| Crystal | System | Method | Result |
|---|---|---|---|
| polar orthorhombic (Pca21) Hf0.5Zr0.5O2 with Zn on 9.38% of the cation sites and compensating vacancies on 4.69% of the O sites | stress-free, one quasi-random Zr15Hf14Zn3O61 cell | r2SCAN+rVV10 | mean Zn charge state from Bader partitioning, positive for electron loss 1.37 e; mean Hf charge state from Bader partitioning, positive for electron loss 2.71 e; mean Zr charge state from Bader partitioning, positive for electron loss 2.69 e; mean O charge state from Bader partitioning, positive for electron loss -1.35 e |
| layered hexagonal ZnO alloyed with Be (50% of the cation sublattice), flat layers imposed | fully relaxed, single Zn24Be24O48 SQS | r2SCAN+rVV10 | mean Zn charge state from Bader partitioning, positive for electron loss 1.31 e; mean Be charge state from Bader partitioning, positive for electron loss 1.76 e; mean O charge state from Bader partitioning, positive for electron loss -1.54 e |
| ZnO (wurtzite), Cd content 25% of cation sites | (0001) film, equibiaxial strain +2%, one SQS realization, cell contents Zn36Cd12O48 | r2SCAN+rVV10 | mean Zn charge state from Bader partitioning, positive for electron loss 1.29 e; mean Cd charge state from Bader partitioning, positive for electron loss 1.21 e; mean O charge state from Bader partitioning, positive for electron loss -1.27 e |
| wurtzite Zn0.67Mg0.33O with Ca on 4.17% of the cation sites | stress-free, one quasi-random Zn30Mg16Ca2O48 cell | r2SCAN+rVV10 | mean Zn charge state from Bader partitioning, positive for electron loss 1.27 e; mean Mg charge state from Bader partitioning, positive for electron loss 1.73 e; mean Ca charge state from Bader partitioning, positive for electron loss 1.52 e; mean O charge state from Bader partitioning, positive for electron loss -1.44 e |